Computed values

Compound & Space group & System & Functional & Remark & Result \\
\hline
MnIr2Ni6(001) surface & P-1 & film thickness 21.6 Å & PBEsol & not the ground state & surface energy 2.77 J/m² \\
CaH2ZnSiO5 & Cc & nitrogen incorporated on the oxygen sublattice (N_{O}) (site 5 of 5), 1/20 substitution & PBE0 & doubtful & computed widest gap near the Fermi level 3.446 eV \\